[r2SCAN] Rh4SnSb3 (space group Pm): B0 = 147 GPa
[r2SCAN] Ag1 As3 Ca2 Pd4 (space group P-4m2): g(EF) = 0.51 per eV per atom
[r2SCAN+rVV10] Au3 Sb3 Sn1 (space group P-1): electric field gradient (EFG) Vzz at tin nuclei = -9.38 ×10²¹ V/m², EFG asymmetry parameter η at the Sn site = 0.37
[HSE06] Cl6 Cu1 In1 Na1 (space group C2): computed minimum direct energy gap = 2.91 eV
[r2SCAN] Ag1 Pt5 Sc4 (space group P4/mmm): Sc–Pt nearest-neighbor distance = 2.74 angstrom, Sc–Ag nearest-neighbor distance = 2.81 angstrom
[r2SCAN] Al2 Ca4 N1 (space group I41/amd): electric field gradient (EFG) Vzz at aluminum nuclei = -0.92 ×10²¹ V/m², EFG asymmetry parameter η at the Al site = 0.36, modulus of the aluminum nuclear quadrupole coupling e²Qq/h = 3.26 MHz, highest Al NQR frequency = 0.955 MHz, electric field gradient (EFG) Vzz at nitrogen nuclei = -0.53 ×10²¹ V/m², EFG asymmetry parameter η at the N site = 0.00
[r2SCAN+rVV10] I4 Li1 Pt1 (space group P21/c): net magnetization = 0.00 μB/atom
[r2SCAN] Ca3MgPd8 (space group R3m): maximum ρλ over the transport axes = 15.2 ×10⁻¹⁶ Ω m²